Computed values

BaVNiAsP [C2221]; PBEsol; net spin moment: 0.20 μB per atom